Calculated properties

Nb2Co2GaBi in I-42d
functional: DFT-HSE06
density ρ: 9.689 g/cm3
avg. NN distance rNN: 2.463 Å
a-axis length: 5.851 Å
c-axis lattice parameter: 11.66 Å
average distance from Bi to its 4 nearest neighbors: 2.570 Å

ordered Rb1.5K0.5O in P-4m2
functional: WC
orientationally averaged effective hole mass (harmonic average): 2.905 m_0

ordered InAs0.2Sb0.8 in I-4m2
functional: DFT-r2SCAN
formation energy per atom: -0.26 eV atom⁻¹

SnPd2Ca in P4/mmm
functional: DFT-HSE06
formation energy per atom: -0.79 eV atom⁻¹

L12 AgPt3, +1.6% uniaxial deformation along [001]
functional: LAK
electronic DOS in a window of about ±0.2 eV centered on the Fermi energy: 0.944 states/eV per atom
mean Fermi velocity ⟨vF⟩: 4.052 10⁵ m/s
elastic strain energy: 1.039 meV per atom
applied uniaxial stress (σ > 0 for tension): 1.325 GPa

Bi2YLa in R-3m, +1% (10-10) biaxial strain
functional: HSE12
calculated electronic band gap: 0.00 eV

In2N in R-3m
functional: HSE06+D3(BJ)
lowest optical phonon frequency at Γ (imaginary shown as negative): 41.05 cm^-1

In2ScLaO6 in R-3
functional: DFT-HSE06
compression modulus: 130 GPa

V3PdCu in I4mm
functional: r2SCAN+SOC
formation energy per atom: -0.12 eV atom⁻¹

Ge2C3 in I-4m2
functional: DFT-r2SCAN
formation energy per atom: 0.62 eV atom⁻¹

RuAuCaSi2 in I-4m2
functional: RPA@r2SCAN
formation energy per atom: -0.46 eV atom⁻¹

BaSrAs2 in P-6m2
functional: LC-ωPBE
calculated electronic band gap: 5.07 eV